## Sr2AlNbO6 (space group Fm-3m), Ir substituting for Nb, 1 in 4
HSE results
calculated max. energy gap near E$_F$: 2.189 eV
calculated energy gap between occupied and unoccupied states: 1.376 eV
total spin moment per cell: 2 μ_B
largest local magnetic moment (spin contribution): 1.199 μ_B

## FeBaP (100) surface (space group No. 129), 17.1 Å thick
GGA-PBEsol results
surface energy: 1.09 J/m2

## Sn3Ge2S5Se5 (space group Cm), sheet, 2 layers
HSE06+D3(BJ) results
remark: doubtful
ionization energy: 6.14 eV

## Pt$_4$Fe (100) surface (space group No. 87), 12.2 Å thick
HSE12s results
remark: doubtful: it includes the strain energy of another functional's geometry
surface energy: 2.12 J/m2

## Sr2Ca6Si3Ge (space group Pm)
HSE results
calculated band gap: 0.83 eV

## TiHf$_6$N$_7$ (space group No. 139), zirconium-on-hafnium substitution (site 1 of 3), x_Zr = 16.7%
DFT-LDA results
N(E) within ~0.4 eV of E$_F$: 0.338 states/eV per atom

## FeMn$_2$Si (space group No. 139)
r²SCAN results
N(E) within ~0.4 eV of E$_F$: 0.753 states/eV per atom
spin polarisation near the Fermi level: -11.18 %

## Pb4GeSe5 (space group I4), (110) surface, 13.4 Å film
HSEsol results
electron affinity: 3.35 eV